formula	symmetry	system	functional	remark	result	measured
rock-salt rubidium fluoride	-	+1% axial strain in the [110] direction	PBEsol	-	volumetric mass density 3.923 g/cm^3; average nearest-neighbor distance ⟨d$_{NN}$⟩ 2.800 Å; minimum first-shell distance around F 2.800 Å; maximum first-shell F–neighbour separation r$_{max}$ 2.810 Å; mean ε$_{trans}$ -0.338 %	unstrained RbF (NaCl structure, Fm-3m): density 3.8665 g/cm³
LaMgAl$_{4}$ intermetallic	F$\bar{4}$3m, cubic	-	PBEsol	-	volumetric mass density 3.658 g/cm^3; average nearest-neighbor distance ⟨d$_{NN}$⟩ 2.948 Å; cell length a 7.896 Å; average distance from the La site to its 16 nearest neighbors 3.309 Å	-
FeCoPtMn$_{5}$ intermetallic	Pmm2, orthorhombic	-	PBEsol	doubtful	volumetric mass density 10.75 g/cm^3; average nearest-neighbor distance ⟨d$_{NN}$⟩ 2.461 Å; cell length a 3.565 Å; length of lattice vector b 3.571 Å; unit cell dimension c 7.091 Å; average distance from the Mn site to its 12 nearest neighbors 2.518 Å	-
Ag$_{5}$NO$_{4}$Se	P4/nmm, tetragonal	-	r2SCAN	-	volumetric mass density 7.146 g/cm^3; average nearest-neighbor distance ⟨d$_{NN}$⟩ 1.951 Å; cell length a 6.740 Å; unit cell dimension c 7.123 Å; average distance from the N site to its 4 nearest neighbors 1.391 Å	-
UPtIn intermetallic	P$\bar{6}$2m, hexagonal	-	PBEsol	-	volumetric mass density 14.49 g/cm^3; average nearest-neighbor distance ⟨d$_{NN}$⟩ 2.836 Å; cell length a 7.259 Å; unit cell dimension c 4.128 Å; average distance from the In site to its 4 nearest neighbors 2.760 Å	a = 7.405 Å (Fe2P type)
Pb$_{2}$SiGe$_{2}$	Cm, monoclinic	-	r2SCAN	-	volumetric mass density 6.789 g/cm^3; average nearest-neighbor distance ⟨d$_{NN}$⟩ 2.541 Å; cell length a 22.67 Å; length of lattice vector b 4.227 Å; unit cell dimension c 6.224 Å; lattice parameter β (conventional cell) 105.4 deg	-
Ti$_{2}$VSSe$_{5}$	P3m1, trigonal	-	r²SCAN+D3(BJ)	-	volumetric mass density 5.081 g/cm^3; average nearest-neighbor distance ⟨d$_{NN}$⟩ 2.498 Å; cell length a 3.476 Å; unit cell dimension c 17.92 Å; average distance from the Ti site to its 6 nearest neighbors 2.533 Å	-
Ga3AlBN5	R3m	-	r2SCAN	-	volumetric mass density 5.192 g/cm^3; average nearest-neighbor distance ⟨d$_{NN}$⟩ 1.814 Å; cell length a 3.062 Å; unit cell dimension c 37.47 Å; mean first-shell distance at the N site 1.875 Å	-
Ni$_{2}$B (dinickel boride)	Immm, orthorhombic	at p = 4 GPa	r2SCAN	-	volumetric mass density 7.742 g/cm^3; average nearest-neighbor distance ⟨d$_{NN}$⟩ 2.073 Å; average distance from the Ni site to its 3 nearest neighbors 2.074 Å	Ni2B (I4/mcm) at ambient pressure: density 7.9 g/cm³ (298 K)
Rb2Sn3Te5	C2/m	-	r2SCAN	-	volumetric mass density 4.852 g/cm^3; average nearest-neighbor distance ⟨d$_{NN}$⟩ 3.075 Å; cell length a 17.17 Å; length of lattice vector b 4.564 Å; unit cell dimension c 11.98 Å; lattice parameter β (conventional cell) 121.9 deg	-
Be$_{2}$HgSSe$_{2}$	Cmc2$_{1}$, orthorhombic	-	PBEsol	-	volumetric mass density 5.925 g/cm^3; average nearest-neighbor distance ⟨d$_{NN}$⟩ 2.210 Å; cell length a 11.20 Å; length of lattice vector b 6.569 Å; unit cell dimension c 6.226 Å; average distance from the Be site to its 4 nearest neighbors 2.201 Å	-
L12 Fe$_{3}$Ga	Pm$\bar{3}$m, cubic	-1% axial strain in the [110] direction	r2SCAN	-	volumetric mass density 8.189 g/cm^3; average nearest-neighbor distance ⟨d$_{NN}$⟩ 2.549 Å; minimum first-shell distance around Fe 2.549 Å; maximum first-shell Fe–neighbour separation r$_{max}$ 2.579 Å; mean ε$_{trans}$ 0.342 %	-
InNbP$_{2}$O$_{8}$	C2/m, monoclinic	-	HSE06	-	volumetric mass density 3.358 g/cm^3; average nearest-neighbor distance ⟨d$_{NN}$⟩ 1.668 Å; cell length a 8.745 Å; length of lattice vector b 5.225 Å; unit cell dimension c 8.608 Å; lattice parameter β (conventional cell) 89.89 deg	-
FeSnPb2O6	R-3	R-3 order with 100% unlike pairs	r²SCAN+rVV10	-	volumetric mass density 7.450 g/cm^3; average nearest-neighbor distance ⟨d$_{NN}$⟩ 2.015 Å; cell length a 5.279 Å; unit cell dimension c 37.96 Å	-
VRu$_{5}$ intermetallic	Cmmm, orthorhombic	-	PBEsol	-	volumetric mass density 11.55 g/cm^3; average nearest-neighbor distance ⟨d$_{NN}$⟩ 2.641 Å; cell length a 3.752 Å; length of lattice vector b 11.38 Å; unit cell dimension c 3.744 Å; average distance from the Ru site to its 12 nearest neighbors 2.660 Å	-
MgSc$_{2}$SiSe$_{6}$	R$\bar{3}$, rhombohedral	-	HSE06	-	volumetric mass density 4.515 g/cm^3; average nearest-neighbor distance ⟨d$_{NN}$⟩ 2.544 Å; cell length a 6.666 Å; unit cell dimension c 17.66 Å; mean first-shell distance at the Se site 2.476 Å	-
cobalt zinc boride (Co$_{3}$Zn$_{2}$B$_{2}$)	Cmmm, orthorhombic	-	PBEsol	-	volumetric mass density 8.165 g/cm^3; average nearest-neighbor distance ⟨d$_{NN}$⟩ 2.097 Å; cell length a 2.952 Å; unit cell dimension c 2.708 Å; average distance from the Zn site to its 14 nearest neighbors 2.625 Å	-
In4PAsBiSb	Pm	-	r2SCAN	-	volumetric mass density 5.851 g/cm^3; average nearest-neighbor distance ⟨d$_{NN}$⟩ 2.675 Å; cell length a 7.741 Å; length of lattice vector b 4.473 Å; unit cell dimension c 14.91 Å; lattice parameter β (conventional cell) 100.0 deg	-
Rh2O3(II)-type alumina	-	-	r2SCAN	-	volumetric mass density 4.081 g/cm^3; average nearest-neighbor distance ⟨d$_{NN}$⟩ 1.857 Å; cell length a 7.012 Å; length of lattice vector b 4.796 Å; unit cell dimension c 4.935 Å; average distance from the Al site to its 6 nearest neighbors 1.924 Å	Al2O3 (hexagonal, R-3c): density 3.95 g/cm³
CrPt3	P63/mmc	-	PBEsol	-	volumetric mass density 18.42 g/cm^3; average nearest-neighbor distance ⟨d$_{NN}$⟩ 2.706 Å; cell length a 5.453 Å; unit cell dimension c 4.461 Å; average distance from the Pt site to its 12 nearest neighbors 2.730 Å	-
NiAg2Cu2Ir2	P1	P1 order with 46% unlike pairs	r2SCAN	-	volumetric mass density 13.51 g/cm^3; average nearest-neighbor distance ⟨d$_{NN}$⟩ 2.547 Å; cell length a 4.778 Å; length of lattice vector b 7.034 Å; unit cell dimension c 7.077 Å	-
ordered Ta$_{0.5}$Nb$_{0.5}$	P4/mmm, tetragonal	-	r2SCAN	-	volumetric mass density 12.61 g/cm^3; average nearest-neighbor distance ⟨d$_{NN}$⟩ 2.861 Å	-
HfZrAg intermetallic	P4/nmm, tetragonal	-	r2SCAN	-	volumetric mass density 10.04 g/cm^3; average nearest-neighbor distance ⟨d$_{NN}$⟩ 2.998 Å	-
niobium silicide (Nb$_{2}$Si)	I4/mcm, tetragonal	-	r2SCAN	-	volumetric mass density 7.275 g/cm^3; average nearest-neighbor distance ⟨d$_{NN}$⟩ 2.613 Å; cell length a 6.184 Å; unit cell dimension c 5.107 Å; average distance from the Nb site to its 5 nearest neighbors 2.686 Å	-
lanthanum gallium hydride (LaGaH$_{6}$)	R$\bar{3}$m, rhombohedral	-	r2SCAN	-	volumetric mass density 4.715 g/cm^3; average nearest-neighbor distance ⟨d$_{NN}$⟩ 1.811 Å; cell length a 4.566 Å; unit cell dimension c 12.56 Å; average distance from the Ga site to its 6 nearest neighbors 1.709 Å	-
CdSb$_{2}$SeSCl$_{2}$	Cm, monoclinic	-	PBEsol	-	volumetric mass density 4.973 g/cm^3; average nearest-neighbor distance ⟨d$_{NN}$⟩ 2.762 Å; cell length a 14.21 Å; length of lattice vector b 3.846 Å; unit cell dimension c 6.833 Å; lattice parameter β (conventional cell) 105.9 deg	-
CdI2-type zirconium diselenide	-	-	r²SCAN+D3(BJ)	-	volumetric mass density 5.405 g/cm^3; average nearest-neighbor distance ⟨d$_{NN}$⟩ 2.689 Å; cell length a 3.785 Å; unit cell dimension c 6.169 Å; average distance from the Se site to its 3 nearest neighbors 2.689 Å	density 5.47 g/cm³, a = 3.774 Å (CdI2 type)
PtSSe	R3m, rhombohedral	ordering with R3m symmetry, 50% of pairs unlike	r²SCAN+D3(BJ)	-	volumetric mass density 8.319 g/cm^3; average nearest-neighbor distance ⟨d$_{NN}$⟩ 2.438 Å	-
ZrMoSi$_{2}$C$_{4}$	P3m1, trigonal	-	PBEsol	-	volumetric mass density 4.934 g/cm^3; average nearest-neighbor distance ⟨d$_{NN}$⟩ 1.942 Å; cell length a 3.207 Å; unit cell dimension c 22.02 Å; average distance from the Zr site to its 4 nearest neighbors 2.134 Å	-
Cs$_{3}$MoO$_{3}$H$_{3}$	R3, rhombohedral	+2% axial strain in the [1$\bar{1}$00] direction	HSE06	-	volumetric mass density 4.339 g/cm^3; average nearest-neighbor distance ⟨d$_{NN}$⟩ 2.162 Å	-
ScTaMn$_{4}$ intermetallic	P4/mmm, tetragonal	-	PBEsol	-	volumetric mass density 9.232 g/cm^3; average nearest-neighbor distance ⟨d$_{NN}$⟩ 2.504 Å; cell length a 2.921 Å; unit cell dimension c 9.396 Å; average distance from the Ta site to its 14 nearest neighbors 2.719 Å	-
magnesium cadmium tin sulfide (MgCd$_{2}$SnS$_{4}$)	Imm2, orthorhombic	-	r²SCAN+rVV10	-	volumetric mass density 4.092 g/cm^3; average nearest-neighbor distance ⟨d$_{NN}$⟩ 2.543 Å; cell length a 7.055 Å; length of lattice vector b 7.057 Å; unit cell dimension c 8.087 Å; average distance from the S site to its 4 nearest neighbors 2.601 Å	-